Formula	Case	Theory	Remark	Result
adsorbate-free α-Al₂O₃(0001)	band of the Al-O stretch of O bonded to two Al and Hf (mixed with the Al-O stretch of O bonded to three Al and Hf; one mode per cell) at the reacting site before the step HfCl3* → HfCl2* + Cl* (earlier: HfCl4 dissociates at its bond to Cl), 1.4 nm² cell	rev-vdW-DF2	such values missed their lab check in r2SCAN+rVV10; other bonds also changed, which the equation doesn't show; less sure, as it couples to atoms that were held	harmonic frequency 721 cm^-1
4H-silicon carbide	boron incorporated on the silicon sublattice paired with oxygen in an interstitial position (B_Si–Oᵢ), 4H polytype, charge -1, Cs symmetry, local vibrational mode: the 2nd highest of 5, mostly of atoms other than the defect's B and O	PBEsol at r²SCAN's lattice	may lie within the host's longitudinal optical band	harmonic vibrational frequency 975 cm^-1
ferroelectric orthorhombic hafnium oxide	interstitial oxygen paired with interstitial oxygen (Oᵢ–Oᵢ), charge +2, at a 3-fold site of O, C1 symmetry, local vibrational mode: the 2nd highest of 3, mainly a stretch of O-O	PBEsol at r²SCAN's lattice	its lab check passed, but had no case like this	harmonic vibrational frequency 887 cm^-1
low-cristobalite SiO₂(101) (single-silanol coverage: 4.9 nm⁻²)	band of the bend of OH bonded to Ru and Si (one mode per cell) at the reacting site before the step O-Ru(C5H5)* + H2O + H2O → O-Ru(OH)* + CpH + H2O (earlier: RuCp2 binds at O-H and loses Cp as CpH), 1.6 nm² cell	r²SCAN+rVV10	such values missed their lab check in r2SCAN+rVV10	harmonic frequency 973 cm^-1